1. reaction Ru(cymene)(tmm)* → Ru(cyclo[C(C(CH3)2)CHCHC(CH3)CHCH])(tmm)* + H* on Ru(0001) precovered with 5.0 H per nm², 1.59 nm² cell, cymene: p-cymene, tmm: trimethylenemethane: harmonic transition-state theory on r²SCAN+rVV10//rev-vdW-DF2 (remark: the same calculation in rev-vdW-DF2 missed its lab check on clean surfaces' barriers; the search may have missed a lower arrangement of the layer; any barrier to entering the layer is left out; may be too fast, as any rise to the separated fragments isn't counted) log10 of the probability of reaction per impinging gas molecule at 300 °C, provided the layer does not block it 0.0
2. clean Ir(111) surface, Cl atom (in Cl3OW; bonded to W) of reacted WOCl4 (split into Cl3OW (on Ir) and Cl (on Ir)), coverage 0.98 per nm²: r²SCAN ΔSCF on r²SCAN+rVV10 geometries (remark: not checked against measurements; other products may be lower; a charge-transfer final state, so the main line may lie higher) Cl 2p3/2 CLS vs. W-bonded Cl in gas-phase WOCl4 (WF of the adsorbate-free surface added) -2.03 eV, final-state contribution to the Cl 2p3/2 core-level shift relative to Cl bonded to W in gas-phase WOCl4, with the work function of the adsorbate-free surface added -1.98 eV
3. gaseous WF(NH2), name: amidofluorotungsten: ωB97M-V//ωB97X-D3(BJ) (remark: a ground state's spin is unsure) electronic spin-state splitting E_quintet − E_triplet 0.15 eV
4. amorphous InGaZnO4 (cooled at 3 K/ps), O atom (bonded to 3 In; 3.00 Å from the defect) at interstitial H (charge +1; as a hydroxyl; nearest metals Zn at 2.4 Å, Zn at 2.5 Å, In at 2.6 Å, Ga at 2.9 Å and In at 3.0 Å): HSE06 on r²SCAN geometries (remark: such values missed their lab check; a learned potential made the glass; includes a lasting rearrangement of the glass; the sign means little, as η is near 1) oxygen-17 quadrupolar coupling C_Q 3.53 MHz
5. an extra Sn atom in amorphous Ta50N32O18, relaxed from the largest voids, mean over sites: r2SCAN (remark: a learned potential made the glass) electrons lost by Sn at the lowest-barrier hop's transition state (Bader analysis) 0.63 e, Bader atomic volume of Sn at the saddle point of the lowest-barrier jump 20.8 Å3, m_Sn at the transition state (TS) of the lowest-barrier hop 0.0 μB, nearest-neighbour distance of Sn at the saddle point of the lowest-barrier hop 2.33 angstrom
6. α-cristobalite SiO2(101) with 4.9 single silanols per nm², reaction O-MoOCl3* + H2S → O-MoOCl2(SH)* + HCl (co-reactant's ligand exchange; following O-H* + MoOCl4 → O-MoOCl3* + HCl; the grafted Mo is bonded to one O of the surface), 1.63 nm² cell: HSE06-D3(BJ)//r²SCAN+rVV10 (remark: not checked against measurements) binding energy before reaction (negative if bound) -0.49 eV, reaction energy after desorption of the gaseous product, relative to the separated reactants 0.17 eV, overall reaction energy at the best site found, separated reactants to separated products 0.12 eV, E_rxn with the gaseous product still adsorbed, relative to the separated reactants -0.11 eV, product desorption energy 0.28 eV
7. reaction NiCp2* → Ni(cyclo[CCHCHCHCH])(Cp)* + H* on Ni/Si-terminated NiSi(111) precovered with 1.3 (Cp) per nm², 1.54 nm² cell: RPBE//rev-vdW-DF2 (remark: any barrier to entering the layer is left out) E_a,app (from the gas-phase reactant) 0.62 eV
8. Ti6Si2B (space group P-62m), r2SCAN structure: PBEsol + Boltzmann transport with a constant mean free path (remark: the same calculation in r2SCAN missed its lab check; so anisotropic that a polycrystal's value can lie far from the mean) initial slope dρ_H/dB of the ordinary Hall resistivity for B ∥ a at 295 K (negative if electron-like) 1.83 ×10⁻¹⁰ m³/C, initial slope dρ_H/dB of the ordinary Hall resistivity at 295 K for B ∥ c (negative if electron-like) 8.99 ×10⁻¹⁰ m³/C, orientation-averaged normal Hall coefficient at 295 K (low field, negative for n-type conduction) 4.21 ×10⁻¹⁰ m³/C
9. clean RuAl(110), surface Al atom (bonded to 6 Ru and 4 Al, and to 2 Co of the adsorbate; 0.1 Å below the adsorbate-free surface's top heavy atom) beside reacted dicobalt hexacarbonyl tert-butylacetylene (split into C10H9Co2O4 (on Al and Ru), 2 × CO (on Ru) and H (on Ru)), coverage 1.00 per nm²: RPBE ΔSCF on r²SCAN+rVV10 geometries (remark: its lab check passed, but had no case like this; its calibration, in a metal, may not carry over; other products may be lower) Al 2p3/2 XPS peak position on a Fermi-referenced binding-energy scale calibrated with one measured line 72.09 eV
10. SiCl⁻ + Cl dissociation channel of isolated SiCl2⁻: ωB97M-V//ωB97X-D3(BJ) (remark: not checked against measurements) dissociation energy at 0 K 4.51 eV
11. HBr adsorbate on a clean bixbyite Y2O3(111) slab, coverage 0.52 per nm², intact: rev-vdW-DF2//r²SCAN+rVV10 (remark: not checked against measurements; at best metastable, as a reacted form is lower in r2SCAN+rVV10) electronic adsorption energy ΔE_ads, exothermic negative -0.45 eV
12. HfO2 (polar orthorhombic Pca2₁) doped with La on 6.25% of the cation sublattice and charge-balanced by vacancies on 1.56% of O sites, (001) film at -3% biaxial strain, one quasi-random Hf30La2O63 cell, single domain, axis 1 the long one and 3 along the polarization as counted from fluorite: r2SCAN (remark: not checked against measurements; functionals disagree widely) piezoelectric coefficient e33 -0.03 C/m2
13. amorphous Al2O3 with a surface fluorine density of 7.2 nm⁻², F atom (bonded to Xe) of intact adsorbed XeF2, coverage 0.90 per nm²: r²SCAN ΔSCF on r²SCAN+rVV10 geometries (remark: its lab check passed, but had no case like this; one small patch, and a learned potential made the glass; the surface is metastable, as it has a lower form; at best metastable, as a reacted form is lower; less sure, as electrons probably drifted into a level that the hole pulls down) F 1s core ionization energy (relative to the vacuum level of the surface with no adsorbate, calibrated using one experimental peak) 692.15 eV
14. hexagonal GeO2, point defect Mg_Ge, charge -2, atom: O with 1 Ge at 1.69 Å and 1 Mg at 1.93 Å, 1.9 Å from the defect: HSE06 ΔSCF on r²SCAN geometries (remark: such values missed their lab check) change in oxygen 1s binding energy from its perfect-crystal value -3.27 eV
15. amorphous indium gallium zinc oxide with an atomic ratio of In:Ga:Zn = 1:3:2, Zn atom (bonded to 5 O; 2.42 Å from the defect) at interstitial H (charge -1; as a hydroxyl; nearest metals Zn at 2.4 Å, In at 2.7 Å, Ga at 2.7 Å, Zn at 2.7 Å and In at 2.8 Å): r2SCAN (remark: such values missed their lab check; a learned potential made the glass; metals trap two of the electrons, and in HSE06 such forms are almost never as stable as charge +1; includes a lasting rearrangement of the glass) C_Q(⁶⁷Zn) 18.5 MHz, asymmetry parameter of the nuclear quadrupole interaction 0.34
16. wurtzite-type AlN with Sc substituting 33.3% of the cations in c-axis-oriented columns, stress-free, Al32Sc16N48 cell: r2SCAN static relative permittivity ε_r normal to c at constant strain 9.52, ε_∥(0) for E ∥ c at fixed strain 12.58